gaseous SnH3(NH2), name: amidotrihydridotin; binary-encounter-Bethe (BEB) theory on Hartree-Fock orbitals with an ωB97M-V threshold (remark: not checked against measurements); electron-impact total ionization cross section (TICS) at 10 eV: 0.0578 Å²; electron-impact total ionization cross section (TICS) at 12 eV: 0.341 Å²; electron-impact total ionization cross section (TICS) at 15 eV: 1.42 Å²; electron-impact total ionization cross section (TICS) at 20 eV: 3.31 Å²; electron-impact total ionization cross section (TICS) at 30 eV: 5.83 Å²; electron-impact total ionization cross section (TICS) at 50 eV: 7.55 Å²
gaseous GeHEt, name: ethylhydridogermanium; binary-encounter-Bethe (BEB) theory on Hartree-Fock orbitals with an ωB97M-V threshold (remark: not checked against measurements); electron-impact total ionization cross section (TICS) at 10 eV: 0.418 Å²; electron-impact total ionization cross section (TICS) at 12 eV: 1.10 Å²; electron-impact total ionization cross section (TICS) at 15 eV: 2.32 Å²; electron-impact total ionization cross section (TICS) at 20 eV: 4.63 Å²; electron-impact total ionization cross section (TICS) at 30 eV: 7.71 Å²; electron-impact total ionization cross section (TICS) at 50 eV: 9.82 Å²
gaseous Fe(CO)5, name: pentacarbonyliron; binary-encounter-Bethe (BEB) theory on Hartree-Fock orbitals with an ωB97M-V threshold (remark: not checked against measurements; its ionization threshold is unsure; Hartree-Fock's electronic state may differ from DFT's); electron-impact total ionization cross section (TICS) at 10 eV: 0.306 Å²; electron-impact total ionization cross section (TICS) at 12 eV: 0.647 Å²; electron-impact total ionization cross section (TICS) at 15 eV: 1.17 Å²; electron-impact total ionization cross section (TICS) at 20 eV: 2.77 Å²; electron-impact total ionization cross section (TICS) at 30 eV: 7.47 Å²; electron-impact total ionization cross section (TICS) at 50 eV: 12.5 Å²
gaseous GeMe2(CF3), name: dimethyl(trifluoromethyl)germanium; binary-encounter-Bethe (BEB) theory on Hartree-Fock orbitals with an ωB97M-V threshold (remark: not checked against measurements); electron-impact total ionization cross section (TICS) at 10 eV: 0.241 Å²; electron-impact total ionization cross section (TICS) at 12 eV: 0.511 Å²; electron-impact total ionization cross section (TICS) at 15 eV: 1.26 Å²; electron-impact total ionization cross section (TICS) at 20 eV: 3.41 Å²; electron-impact total ionization cross section (TICS) at 30 eV: 7.48 Å²; electron-impact total ionization cross section (TICS) at 50 eV: 11.4 Å²
gaseous MoCl3(OEt), name: trichloro(ethoxo)molybdenum; binary-encounter-Bethe (BEB) theory on Hartree-Fock orbitals with an ωB97M-V threshold (remark: not checked against measurements; Hartree-Fock's electronic state may differ from DFT's); electron-impact total ionization cross section (TICS) at 10 eV: 0.117 Å²; electron-impact total ionization cross section (TICS) at 12 eV: 0.304 Å²; electron-impact total ionization cross section (TICS) at 15 eV: 1.69 Å²; electron-impact total ionization cross section (TICS) at 20 eV: 5.94 Å²; electron-impact total ionization cross section (TICS) at 30 eV: 12.2 Å²; electron-impact total ionization cross section (TICS) at 50 eV: 17.6 Å²
gaseous NiCl2(NHMe2), name: dichloro(dimethylamine)nickel; binary-encounter-Bethe (BEB) theory on Hartree-Fock orbitals with an ωB97M-V threshold (remark: not checked against measurements; its ionization threshold is unsure; Hartree-Fock's electronic state may differ from DFT's); electron-impact total ionization cross section (TICS) at 10 eV: 0.0164 Å²; electron-impact total ionization cross section (TICS) at 12 eV: 0.369 Å²; electron-impact total ionization cross section (TICS) at 15 eV: 2.14 Å²; electron-impact total ionization cross section (TICS) at 20 eV: 5.57 Å²; electron-impact total ionization cross section (TICS) at 30 eV: 10.7 Å²; electron-impact total ionization cross section (TICS) at 50 eV: 15.2 Å²
gaseous TaHF3, name: trifluorohydridotantalum; binary-encounter-Bethe (BEB) theory on Hartree-Fock orbitals with an ωB97M-V threshold (remark: not checked against measurements; Hartree-Fock's electronic state may differ from DFT's); electron-impact total ionization cross section (TICS) at 10 eV: 0.105 Å²; electron-impact total ionization cross section (TICS) at 12 eV: 0.252 Å²; electron-impact total ionization cross section (TICS) at 15 eV: 0.585 Å²; electron-impact total ionization cross section (TICS) at 20 eV: 1.44 Å²; electron-impact total ionization cross section (TICS) at 30 eV: 3.62 Å²; electron-impact total ionization cross section (TICS) at 50 eV: 5.73 Å²
gaseous Mg(OH)(OtBu), name: (tert-butoxo)(hydroxo)magnesium; binary-encounter-Bethe (BEB) theory on Hartree-Fock orbitals with an ωB97M-V threshold (remark: not checked against measurements); electron-impact total ionization cross section (TICS) at 10 eV: 0.164 Å²; electron-impact total ionization cross section (TICS) at 12 eV: 0.643 Å²; electron-impact total ionization cross section (TICS) at 15 eV: 2.07 Å²; electron-impact total ionization cross section (TICS) at 20 eV: 5.66 Å²; electron-impact total ionization cross section (TICS) at 30 eV: 11.0 Å²; electron-impact total ionization cross section (TICS) at 50 eV: 15.6 Å²
gaseous GeCl2(NEt2), name: dichloro(diethylamido)germanium; binary-encounter-Bethe (BEB) theory on Hartree-Fock orbitals with an ωB97M-V threshold (remark: not checked against measurements; its ionization threshold is unsure); electron-impact total ionization cross section (TICS) at 10 eV: 0.235 Å²; electron-impact total ionization cross section (TICS) at 12 eV: 0.623 Å²; electron-impact total ionization cross section (TICS) at 15 eV: 2.46 Å²; electron-impact total ionization cross section (TICS) at 20 eV: 7.27 Å²; electron-impact total ionization cross section (TICS) at 30 eV: 14.3 Å²; electron-impact total ionization cross section (TICS) at 50 eV: 20.2 Å²
gaseous NiF(dmamp), name: (1-dimethylamino-2-methyl-2-propoxo)fluoronickel; binary-encounter-Bethe (BEB) theory on Hartree-Fock orbitals with an ωB97M-V threshold (remark: not checked against measurements; its ionization threshold is unsure; Hartree-Fock's electronic state may differ from DFT's); electron-impact total ionization cross section (TICS) at 10 eV: 0.124 Å²; electron-impact total ionization cross section (TICS) at 12 eV: 0.436 Å²; electron-impact total ionization cross section (TICS) at 15 eV: 1.52 Å²; electron-impact total ionization cross section (TICS) at 20 eV: 5.34 Å²; electron-impact total ionization cross section (TICS) at 30 eV: 11.9 Å²; electron-impact total ionization cross section (TICS) at 50 eV: 18.5 Å²
gaseous Hf(OiPr)4, name: tetraisopropoxohafnium; binary-encounter-Bethe (BEB) theory on Hartree-Fock orbitals with an ωB97M-V threshold (remark: not checked against measurements; Hartree-Fock's electronic state may differ from DFT's); electron-impact total ionization cross section (TICS) at 10 eV: 0.205 Å²; electron-impact total ionization cross section (TICS) at 12 eV: 0.954 Å²; electron-impact total ionization cross section (TICS) at 15 eV: 3.73 Å²; electron-impact total ionization cross section (TICS) at 20 eV: 12.2 Å²; electron-impact total ionization cross section (TICS) at 30 eV: 25.7 Å²; electron-impact total ionization cross section (TICS) at 50 eV: 37.7 Å²
gaseous Ni(MeCp)F, name: fluoro(methylcyclopentadienyl)nickel; binary-encounter-Bethe (BEB) theory on Hartree-Fock orbitals with an ωB97M-V threshold (remark: not checked against measurements; its ionization threshold is unsure; Hartree-Fock's electronic state may differ from DFT's); electron-impact total ionization cross section (TICS) at 10 eV: 0.232 Å²; electron-impact total ionization cross section (TICS) at 12 eV: 0.837 Å²; electron-impact total ionization cross section (TICS) at 15 eV: 1.75 Å²; electron-impact total ionization cross section (TICS) at 20 eV: 4.55 Å²; electron-impact total ionization cross section (TICS) at 30 eV: 9.27 Å²; electron-impact total ionization cross section (TICS) at 50 eV: 13.8 Å²